Ga3Al3As2Sb4 (Pmm2, No. 25), neutral antisite Ga on the Sb sublattice (site 1 of 3), 24-atom supercell by DFT (LDA) → calculated highest occupied to lowest unoccupied eigenvalue gap 0.000 eV
SnGe9Si2 (P-4m2, No. 115), neutral Sn vacancy, 48-atom supercell by DFT-HSE06 → calculated highest occupied to lowest unoccupied eigenvalue gap 0.000 eV
La2MoO5 (I4/m, No. 87) by HISS → calculated highest occupied to lowest unoccupied eigenvalue gap 1.806 eV, maximum local spin moment 0.397 Bohr magnetons
ordered YSc1.5In0.5N3 (P4mm, No. 99) by DFT-PBEsol → calculated highest occupied to lowest unoccupied eigenvalue gap 0.127 eV
LiMnSb (P4/nmm), neutral Sb-on-Mn antisite, 24-atom cell by DFT-HSE06 → calculated highest occupied to lowest unoccupied eigenvalue gap 0.000 eV, total spin magnetic moment of the cell 4 Bohr magnetons, maximum local spin moment 4.369 Bohr magnetons
ordered Sn0.5Ge0.5SSe (P3m1, No. 156), P substituting for Se (next to 3 Ge), 1 of 8 replaced by rVV10 (remark: doubtful: the moment doesn't fit the electron count, so bands are partly filled on this k-mesh) → calculated highest occupied to lowest unoccupied eigenvalue gap 0.000 eV
CdHg2SeTe2 (C2, No. 5), Ag substituting for Hg (next to 2 Se and 2 Te), 1 of 10 replaced by DFT-r2SCAN → calculated highest occupied to lowest unoccupied eigenvalue gap 0.000 eV
ilmenite-type CoMnO3, vanadium substituting for Mn, 1 of 8 replaced by DFT-HSE06 → calculated highest occupied to lowest unoccupied eigenvalue gap 2.134 eV, total spin magnetic moment of the cell 2 Bohr magnetons, maximum local spin moment 2.720 Bohr magnetons